Crystal, System, Functional, Remark, ν_anh (Morse estimate) [cm^-1]
OH-terminated α-cristobalite SiO2(101) with 4.9 single Si-OH groups per nm², "band of the O-H stretch of weakly hydrogen-bonded OH bonded to Si (one mode per cell) at the reacting site after the step O-H* + SiH3(NiPr2) → O-SiH3* + HNiPr2, 1.6 nm² cell", r2SCAN+rVV10, such values missed their lab check in r2SCAN+rVV10; the product may have lower forms; rough for a hydrogen-bonded group, 3578
(0001) surface of β-Si3N4 bearing 6.0 NH2 and 6.0 NH per square nanometer, "band of the N-H stretch of hydrogen-bonded NH2 bonded to Si (one mode per cell) at the reacting site after the step N-H* + Hf(NMe2)4 → N-Hf(NMe2)3* + HNMe2, 1.5 nm² cell", r2SCAN+rVV10, such values missed their lab check in r2SCAN+rVV10; the product may have lower forms; rough for a hydrogen-bonded group, 3206
"hydroxylated α-Al2O3(0001), with 15.3 bridging OH per nm²", "band of the O-H stretch of hydrogen-bonded OH bonded to two Al (one mode per cell) at the reacting site after the step O-H* + O-HfCl3* → (O)2HfCl2* + HCl (earlier: HfCl4 binds at O-H and loses Cl as HCl), 1.4 nm² cell", r2SCAN+rVV10, such values missed their lab check in r2SCAN+rVV10; the product may have lower forms; rough for a hydrogen-bonded group, 3454